Calculated properties

formula  space group  system  theory  remark  calculated electronic band gap [eV]  lab value
ZrPt5Zn4 (110)  P4/mmm, no. 123  t_film = 6.1 Å  LDA  -  0.00  -
ordered Ta0.5Nb0.5W3  Pmmm, no. 47  -  HSE12s  -  0.00  -
MoPd2Ge3  Pmc21, no. 26  -  HSE12s  -  0.00  -
Ba2MgAsSb  -  (100)-oriented film, roughly 10 angstroms thick, using the ordered phase's crystallographic axes, outermost barium atoms replaced by strontium  PBEsol  -  0.75  -
Ca2LaIr (010)  Pnma, no. 62  t_film = 14.4 Å  HSE06  -  0.00  -
Sn3PbF12  P4/mmm  -  HSE06  doubtful: the cell's symmetry or starting geometry may have kept it from a lower structure  1.86  -
Au3CuIn2Sn6  P-3m1  (10-10) surface, 3.8 Å film  rev-vdW-DF2  -  0.00  -
CuInS2  R3m  -  r2SCAN+D4  -  0.00  CuInS2 (chalcopyrite, I-42d): band gap 1.5 eV (298 K)